Ca5Al5Sn [P-6m2] | r²SCAN | rms electron velocity at the Fermi level: 4.10 10⁵ m/s | plasma frequency along the a axis: 2.59 eV | intraband plasma frequency for b-axis polarisation: 2.59 eV | plasma frequency along the c axis: 2.58 eV
Zr5Co4Ni [P4/mmm] | r²SCAN | rms electron velocity at the Fermi level: 3.69 10⁵ m/s | plasma frequency along the a axis: 4.56 eV | intraband plasma frequency for b-axis polarisation: 4.56 eV | plasma frequency along the c axis: 2.22 eV
Gd-Ni-Al compound GdNi$_2$Al$_3$ [P6/mmm, hexagonal] | r²SCAN | rms electron velocity at the Fermi level: 5.04 10⁵ m/s | plasma frequency along the a axis: 3.24 eV | intraband plasma frequency for b-axis polarisation: 3.24 eV | plasma frequency along the c axis: 4.39 eV
Ir3Si [I4/mcm] | r²SCAN | rms electron velocity at the Fermi level: 2.33 10⁵ m/s | plasma frequency along the a axis: 2.42 eV | intraband plasma frequency for b-axis polarisation: 2.42 eV | plasma frequency along the c axis: 2.80 eV
iron cobalt silicide (Fe$_3$Co$_4$Si) [I4/mmm, tetragonal] | r²SCAN | rms electron velocity at the Fermi level: 8.04 10⁵ m/s | plasma frequency along the a axis: 5.76 eV | intraband plasma frequency for b-axis polarisation: 5.76 eV | plasma frequency along the c axis: 5.55 eV
V-Ir compound VIr$_2$ [I4$_1$/amd, tetragonal] | r²SCAN | rms electron velocity at the Fermi level: 3.63 10⁵ m/s | plasma frequency along the a axis: 4.34 eV | intraband plasma frequency for b-axis polarisation: 4.34 eV | plasma frequency along the c axis: 3.25 eV
Nb-Rh compound NbRh$_7$ [Fm$\bar{3}$m, cubic] | r²SCAN | rms electron velocity at the Fermi level: 5.00 10⁵ m/s | plasma frequency along the a axis: 6.53 eV | intraband plasma frequency for b-axis polarisation: 6.53 eV | plasma frequency along the c axis: 6.53 eV
cobalt aluminum silicide (Co$_3$AlSi$_5$) [C2/c, monoclinic] | r²SCAN | rms electron velocity at the Fermi level: 5.39 10⁵ m/s | plasma frequency along the a axis: 4.99 eV | intraband plasma frequency for b-axis polarisation: 4.71 eV | plasma frequency along the c axis: 4.98 eV